Computed values

RPA@r²SCAN predicts that tetragonal silicon(IV) sulfide (I-42d) has a heat of formation of -0.86 eV per atom. Experimentally, SiS2 (Ibam) has a formation enthalpy of -250.6 kJ/mol (298 K).
DFT (LDA) predicts that Hf4N (Pm-3m) has a heat of formation of -0.90 eV per atom.
DFT (LDA) predicts that Rb2Ag2TiSe4 (C222) has a heat of formation of -0.93 eV per atom.
r²SCAN+D4 gives PSeCl (P3m1) a heat of formation of -0.22 eV per atom.
DFT-r2SCAN predicts that Rb3InH6 (Fm-3m) has a heat of formation of -0.15 eV per atom.
rMS-RPBEl predicts that TaPt (P4/nmm) has a heat of formation of -0.64 eV per atom.
DFT-r2SCAN gives Li2IrSb (F-43m) a heat of formation of -0.48 eV per atom.
MS-PBEl predicts that Mg2Cd4SeSTe4 (Cm) has a heat of formation of -0.69 eV per atom.
BLYP predicts that MgInAlSe4 (I-4) has a heat of formation of -1.07 eV per atom.
MS0 predicts that NbTiSi (I4/mmm) has a heat of formation of -0.52 eV per atom.
DFT-PBEsol predicts that Cs4OBrI (I4mm) has a heat of formation of -1.49 eV per atom.
PET-MAD-S 1.6 (machine-learned potential) gives RbHgBiF6 (P312) a heat of formation of -2.32 eV per atom.
DFT (LDA) predicts that Cu2GeTe3 (copper germanium telluride) (Imm2) (remark: doubtful: it includes the strain energy of another functional's geometry) has a heat of formation of -0.05 eV per atom. In experiments on Cu2GeTe3 (phase not stated), the formation enthalpy is -92 kJ/mol (298 K, EMF).
DFT (LDA) predicts that Ta3Se2 (I4/mmm) (remark: doubtful: it includes the strain energy of another functional's geometry) has a heat of formation of -0.48 eV per atom.
DFT-HSE06 predicts that Ga4P2AsSb (P3m1) has a heat of formation of -0.37 eV per atom.
DFT-r2SCAN gives IrRu (Pm-3m) a heat of formation of 0.55 eV per atom.